First-principles data

Formula  Symmetry  System  Theory  Remark  Result
TiSi  -  (100) film, about 10 Å thick, with V for the outermost Si  vdW-DF2  -  density of states within about 0.2 eV of the Fermi energy 0.924 states/eV per atom
ordered Zr$_{0.5}$Ti$_{0.5}$N  P4/mmm, tetragonal  -  PBEsol  -  density of states within about 0.2 eV of the Fermi energy 0.421 states/eV per atom; average electron speed at the Fermi level 7.260 10⁵ m/s
3R-NbSe$_2$  -  nanosheet, N = 4 layers  PBE  -  density of states within about 0.2 eV of the Fermi energy 0.871 states/eV per atom
CrRe$_2$ (0001)  P-3m1, trigonal  6.6 Å slab  PBE  doubtful  density of states within about 0.2 eV of the Fermi energy 0.758 states/eV per atom
L12 TaIr3  Pm-3m  (111) surface, 6.8 Å film  r2SCAN  -  density of states within about 0.2 eV of the Fermi energy 0.813 states/eV per atom
Ag$_2$InSn (0 1 0)  P2$_1$/m, monoclinic  9.8 Å slab  r2SCAN  -  density of states within about 0.2 eV of the Fermi energy 0.363 states/eV per atom
CoFe$_4$ (0 0 1)  I4/mmm, tetragonal  21.1 Å slab  WC  -  density of states within about 0.2 eV of the Fermi energy 0.970 states/eV per atom; spin polarisation near the Fermi level -17.98 %; max. atomic spin moment m$_s$ 2.853 μB
Cr$_2$S$_4$Ti (0 0 1)  C2/m, monoclinic  15.8 Å slab  PBEsol  -  density of states within about 0.2 eV of the Fermi energy 0.638 states/eV per atom; spin polarisation near the Fermi level 21.88 %; max. atomic spin moment m$_s$ 2.397 μB
ordered NiGe$_{0.5}$Si$_{0.5}$  P2$_1$/m, monoclinic  -  PBEsol  -  density of states within about 0.2 eV of the Fermi energy 0.265 states/eV per atom; Voigt–Reuss–Hill shear modulus 77.04 GPa; VRH-averaged elastic modulus E 200.4 GPa
Ge$_2$IrNiTi$_2$ (1 0 0)  Pmn2$_1$, orthorhombic  7.7 Å slab  r2SCAN  -  density of states within about 0.2 eV of the Fermi energy 0.714 states/eV per atom
Cu2Sb-type AlGeMn (0 0 1)  P4/nmm, tetragonal  5.8 Å slab  PBEsol  doubtful  density of states within about 0.2 eV of the Fermi energy 0.434 states/eV per atom; spin polarisation near the Fermi level 23.11 %
MnPd4Zn  P21/m  (010) surface, 6.2 Å film  r2SCAN  not the ground state  density of states within about 0.2 eV of the Fermi energy 0.344 states/eV per atom; max. atomic spin moment m$_s$ 4.280 μB
Co$_2$NiSi$_6$ (1 0 0)  Immm, orthorhombic  5.7 Å slab  r2SCAN  -  density of states within about 0.2 eV of the Fermi energy 0.463 states/eV per atom
AuPdZn2  Fm-3m  -  PBEsol  -  density of states within about 0.2 eV of the Fermi energy 0.321 states/eV per atom; average electron speed at the Fermi level 11.18 10⁵ m/s
TiMoSi2  P21/m  (010) surface, 6.0 Å film  PBE  -  density of states within about 0.2 eV of the Fermi energy 0.785 states/eV per atom
PdPtSi$_2$ (0 1 0)  Pmc2$_1$, orthorhombic  12.2 Å slab  revPBE  -  density of states within about 0.2 eV of the Fermi energy 0.442 states/eV per atom
ordered Ta$_{0.5}$Nb$_{0.5}$As$_{0.5}$P$_{0.5}$  Imm2, orthorhombic  -  r2SCAN  -  density of states within about 0.2 eV of the Fermi energy 0.129 states/eV per atom
MnTiSe3  R3m  sheet, 3 layers  rev-vdW-DF2  not the ground state  density of states within about 0.2 eV of the Fermi energy 0.652 states/eV per atom; spin polarisation near the Fermi level 48.68 %; max. atomic spin moment m$_s$ 3.890 μB
HfZr2CN2  Immm  -  revPBE  -  density of states within about 0.2 eV of the Fermi energy 0.270 states/eV per atom
MoRu  P-6m2  (11-20) surface, 6.8 Å film  PBEsol  -  density of states within about 0.2 eV of the Fermi energy 1.171 states/eV per atom
Ge$_2$IrPd  Pmc2$_1$, orthorhombic  -  PBEsol  -  density of states within about 0.2 eV of the Fermi energy 0.186 states/eV per atom
fcc Ir (1 1 1)  Fm-3m, cubic  8.9 Å slab  LDA  -  density of states within about 0.2 eV of the Fermi energy 1.050 states/eV per atom
As$_2$AuBa$_2$Pt  P-6m2, hexagonal  -  PBE  doubtful  density of states within about 0.2 eV of the Fermi energy 0.356 states/eV per atom
NbS$_4$W  Cm, monoclinic  nanosheet, 1L  PBE+D3(BJ)  -  density of states within about 0.2 eV of the Fermi energy 0.486 states/eV per atom